{"formula": "Me-amd* + H2O* → HMe-amd* + OH* on the Ir(111) surface", "case": "HMe-amd: N,N'-dimethylacetamidine, Me-amd: N,N'-dimethylacetamidinate", "xc": "rev-vdW-DF2", "remark": "not checked against measurements", "energy change of the surface reaction, each species adsorbed on its own [eV]": 0.37}
{"formula": "initially bare monoclinic HfO2(-111), after replacing 5.3 O per nm² by 2 F each", "case": "1.31 nm² cell", "xc": "HSE06//r2SCAN+rVV10", "slab VBM vs. vacuum [eV]": -9.24, "lowest empty electronic level of the slab, measured from vacuum [eV]": -3.66}
{"formula": "Si(100)-(2×1) with H-Si-Si-H surface dimers (one H per dimer atom)", "case": "reaction Si-H* + B2H6 → Si-B2H5* + H2, cell footprint 1.18 nm²", "xc": "r2SCAN+rVV10", "remark": "this method missed its lab check on barriers; a lower path may exist; other bonds change too", "activation barrier relative to the adsorbed state [eV]": 1.44, "TS energy relative to separated reactants [eV]": 1.26}
{"formula": "gaseous IrF4", "case": "name: iridium tetrafluoride", "xc": "ωB97X-D3(BJ)", "Ir–F interatomic distance (central atom to ligand) [angstrom]": 1.836, "narrowest F–Ir–F angle [degrees]": 90, "maximum F–Ir–F valence angle [degrees]": 180}
{"formula": "N on O's site in amorphous InGaZnO4", "case": "at an O site originally bonded to Ga at 1.86 Å, In at 2.17 Å, Zn at 2.18 Å, Zn at 2.19 Å", "xc": "DD-PBE0", "remark": "a learned potential made the glass; not checked against measurements, and a related check on crystals missed; a single hole may be bound too weakly; one site in one model", "E_CBM - E(+/0) [eV]": 0.84, "E_CBM - E(0/-) [eV]": 1.05, "E(+/0) - E_VBM [eV]": 2.69, "E(0/-) - E_VBM [eV]": 2.47}
{"formula": "m-zirconium(IV) oxide", "case": "Ir substitutional on Zr (Ir(Zr)), using elemental reference phases for the atomic chemical potentials", "xc": "r2SCAN with HSE06 band edges", "remark": "not checked against measurements", "defect formation enthalpy with the Fermi energy at midgap [eV]": 10.26, "stable charge state q at midgap EF [e]": 0.00}
{"formula": "α-cristobalite SiO2(101) with 4.9 single silanols per nm²", "case": "etch step (*O)2SiF2 + HF(g) + HF(g) → (*O)SiF3 + *OH + HF(g) (HF breaking the Si-O back bond, with a second HF as the proton's relay; once the site has reacted with 1 HF), 1.63 nm² cell", "xc": "r2SCAN+rVV10", "new Si–F bond length in the product [angstrom]": 1.56, "new O–H bond length in the product [angstrom]": 0.96}
{"formula": "the reaction Rh(acac)2* → Rh(acac)* + acac* on Al/Rh-terminated RhAl(110)", "case": "acac: acetylacetonate", "xc": "r2SCAN+rVV10//rev-vdW-DF2", "remark": "this method puts whole depositions too far uphill", "energy change of the surface reaction, each species adsorbed on its own [eV]": -0.23}
{"formula": "2H-moly disulfide", "case": "Ti substitutional on Mo (Ti(Mo))", "xc": "r2SCAN+rVV10 with HSE06 band edges", "remark": "this method missed its lab check on levels", "zero-phonon line for hole capture in charge state -2 [eV]": 0.88, "reorganisation energy λ for hole capture by a centre of charge -2 [eV]": 0.01, "photoluminescence linewidth at room temperature for recombination of a valence-band hole with the defect in charge state -2 [eV]": 0.06}
{"formula": "native oxide of Co metal (wurtzite CoO(0001) model, 5.7 bridging OH groups per nm²)", "case": "reaction O-H* + Ru(EtCp)2 → O-Ru(EtCp)* + EtCpH (Ru(EtCp)2 = bis(ethylcyclopentadienyl)ruthenium) at a full inhibitor layer of acetylacetone (enol) (bound by Hacac + OH* → C5H7O2* + H2O; 2.8 per nm²), cell footprint 1.40 nm², gas pressure set to 10 Pa", "xc": "transition-state theory on optB88-vdW//r2SCAN+rVV10", "remark": "not checked against measurements; a higher saddle may lie on the way; an unconfirmed saddle; other bonds change too; this method nearly closes the oxide's gap; with estimated vibrations", "log10 k_fwd (k_fwd in s⁻¹, adsorbed reactant) at 250 °C": -22.9}
{"formula": "hydroxylated anatase TiO2 (001) surface, terminal OH density 4.7 nm⁻², following replacement of 4.7 OH nm⁻² by Br", "case": "simulation cell with a 1.28 nm² cross-section parallel to the surface", "xc": "r2SCAN+rVV10", "change in the vacuum level from the unmodified surface, with potentials aligned deep in the slab [eV]": 0.68}
{"formula": "a shorted capacitor of tetragonal (P4mm) PbTiO3 (001) between Ir-ended IrAl(001) electrodes", "case": "17 cation planes thick, ending in PbO, CsCl-type IrAl strained to fit the film, abrupt single-domain model, planes counted from the interface that the polarization points away from", "xc": "r2SCAN+rVV10", "remark": "not checked against measurements; the electrode is strained by up to 8.3%", "polar cation–anion off-centring along the film normal in cation layer 1 [angstrom]": 0.57, "polar cation–anion off-centring along the film normal in cation layer 2 [angstrom]": 0.34, "polar cation–anion off-centring along the film normal in cation layer 3 [angstrom]": 0.47, "polar cation–anion off-centring along the film normal in cation layer 4 [angstrom]": 0.34, "polar cation–anion off-centring along the film normal in cation layer 5 [angstrom]": 0.47, "polar cation–anion off-centring along the film normal in cation layer 6 [angstrom]": 0.34}
{"formula": "reaction of adsorbed RuCl4 with adsorbed SiH3 to form adsorbed RuCl3 and SiH3Cl on Ru(0001)", "xc": "harmonic transition-state theory on r2SCAN+rVV10//rev-vdW-DF2", "remark": "the same calculation in rev-vdW-DF2 missed its lab check on barriers; only an estimate, as no saddle converged; a reactant or product has no intact minimum; further bonds break past the saddle", "log10 of the forward rate coefficient in s⁻¹ per surface site at 200 °C, for unit coverages of the reactants": -3.2, "log10 of the forward rate coefficient in s⁻¹ per surface site at 300 °C, for unit coverages of the reactants": -0.4, "log10 of the forward rate coefficient in s⁻¹ per surface site at 400 °C, for unit coverages of the reactants": 1.7}
{"formula": "antifluorite diiridium phosphide", "case": "r2SCAN lattice parameters and atomic positions", "xc": "PBEsol + Boltzmann transport with a constant mean free path", "remark": "the same calculation in r2SCAN missed its lab check; the lattice has imaginary phonons at 295 K in one or more functionals", "Hall carrier density at 295 K from the absolute value of the average Hall coefficient [×10²² cm⁻³]": 2.73, "Hall mobility at 295 K divided by the mean free path in nm [cm2/V·s]": 2.49}
{"formula": "Cl substituting for Co at the coincidence interface of B20 CoSi(001) with N-terminated TiN(111)", "case": "one solute atom per 1.15 nm², matched at 6:15 surface cells, rotated by 0°, TiN strained by 1.5% and -2.4%", "xc": "DFT (r2SCAN)", "remark": "not checked against measurements; an idealized interface, with no sites tried inside the TiN; may not be fully relaxed; the host has moments that may be an artifact; the interface was relaxed in a higher electronic state; the solute relaxes over 1 Å off that site", "solute segregation energy to the energetically preferred site from a substitutional site in bulk CoSi (negative if bound) [eV]": -4.50}
{"formula": "a-Si3N4 surface bearing 4.3 NH2 groups and 4.3 NH groups per nm²", "case": "MoF6 adsorbed, cell footprint 1.16 nm²", "xc": "r2SCAN+rVV10", "remark": "not checked against measurements; one patch of a glass that a learned potential made; the slab has a lower form", "molecular adsorption energy (negative if bound) [eV]": -1.23}
{"formula": "deposition of solid Mo from gaseous Mo(CO)6 and N2O by Mo(CO)6 + 6 N2O → Mo + 6 CO2 + 6 N2, with all other species gaseous", "xc": "CCSD(T) with measured sublimation enthalpies", "reaction enthalpy at 298 K [eV]": -20.11}
{"formula": "amorphous In-Ga-Zn-O (In:Ga:Zn = 5:1:3)", "case": "O atom (of those within 4 Å) whose 1s level changes most at an O vacancy (charge +2)", "xc": "r2SCAN with a full core hole", "remark": "such values missed their lab check; a learned potential made the glass; some sites aren't minima in HSE06; some sites include a lasting rearrangement of the glass", "O K-edge XAS centroid (528–548 eV, 1 eV broadening, calibrated to the measured ZnO peak, averaged over 16 sites) [eV]": 538.36, "normalized first moment of the O K-edge XAS over 528–548 eV (1 eV broadening, energy axis aligned to the experimental ZnO peak, lowest of 16 sites) [eV]": 537.89, "max E_centroid across 16 sites for O K-edge XAS (528–548 eV, 1 eV broadening, calibrated on the measured ZnO peak) [eV]": 538.78, "O K-edge centroid scatter (1σ, 16 sites) [eV]": 0.28, "mean O K-edge absorption centroid energy of the 3 O atoms bonded to 2 In and 2 Zn (window 528–548 eV, broadening 1 eV, energy scale calibrated to the measured peak of ZnO) [eV]": 538.45, "mean O K-edge absorption centroid energy of the 4 O atoms bonded to 3 In and 1 Zn (window 528–548 eV, broadening 1 eV, energy scale calibrated to the measured peak of ZnO) [eV]": 538.17}
{"formula": "bare Rh(111)", "case": "Si atom (in C4H12N2Si; bonded to 2 N, and to 3 Rh of the surface) of reacted SiH2(NMe2)2 (split into C4H12N2Si (on Rh) and 2 × H (on Rh)), coverage 1.01 per nm²", "xc": "r2SCAN ΔSCF on r2SCAN+rVV10 geometries", "remark": "not checked against measurements; other products may be lower", "core-level Si 2p3/2 binding-energy shift (relative to Si bonded to 2 H and 2 N in gaseous SiH2(NMe2)2, after adding the adsorbate-free surface's work function) [eV]": -1.25, "initial-state part of the Si 2p3/2 shift (relative to Si bonded to 2 H and 2 N in gaseous SiH2(NMe2)2, after adding the adsorbate-free surface's work function) [eV]": 1.81, "final-state (screening) part of the Si 2p3/2 shift (relative to Si bonded to 2 H and 2 N in gaseous SiH2(NMe2)2, after adding the adsorbate-free surface's work function) [eV]": -3.06}
{"formula": "TiN", "sg": "Fm-3m", "case": "free-standing 1.06 nm thick (100) film, 5 atomic layers", "xc": "PBEsol on rescaled r2SCAN geometries", "remark": "this method missed its lab check on elements' work functions", "WF [eV]": 2.93}
{"formula": "CO2 adsorbed on Al-terminated θ-CuAl2(001)", "xc": "r2SCAN+rVV10//rev-vdW-DF2", "remark": "the same calculation in rev-vdW-DF2 missed its lab check", "adsorbate binding energy (negative = attractive) [eV]": -1.71, "E_f [H2O(g)/CH4(g)/H2(g) reference] [eV]": 0.61}
{"formula": "gas-phase dissociative ionization e⁻ + AlMe(SMe) → AlMe + SMe⁺ + 2 e⁻", "xc": "ωB97M-V//ωB97X-D3(BJ)", "remark": "not checked against measurements", "thermodynamic energy threshold E_thr at 0 K [eV]": 11.37}
{"formula": "ruthenium monosilicide", "sg": "Pm-3m, cubic", "case": "slip by 1/2[1-11] on the (110) plane", "xc": "PBEsol on r2SCAN geometries", "remark": "not checked against measurements", "generalized stacking fault energy (GSFE) at the end of the slip path, relaxed only normal to the fault plane [mJ/m²]": 1527}
{"formula": "pristine W(110)", "case": "reaction [C4H9N]H* + HfCl4 → [C4H9N]HfCl3* + HCl at a full inhibitor layer of butylamine (bound by BuNH2 → C4H10N* + ½ H2; 6.1 per nm²), less one molecule per cell,, cell footprint 1.48 nm²", "xc": "r2SCAN+rVV10", "remark": "not checked against measurements; the separated products may be too high", "ΔE, separated reactants → separated products [eV]": 1.26}